[GGA-PBEsol] RuN2 (Pnnm), +4.5% uniaxial strain along [001] (remark: doubtful: the average over energy may be far from the value at the Fermi level itself, and can even change the other way): near-Fermi-level density of states (DOS, window half-width ≈ 0.2 eV) = 0.465 states/eV per atom
[GGA-PBEsol] WMoGa (I4mm, no. 107): near-Fermi-level density of states (DOS, window half-width ≈ 0.2 eV) = 0.819 states/eV per atom, average electron speed at the Fermi level = 3.424 10⁵ m/s, G_VRH = 98.07 GPa, E_VRH = 257.2 GPa, elastic constant C11 = 346.4 GPa, elastic constant C12 = 180.0 GPa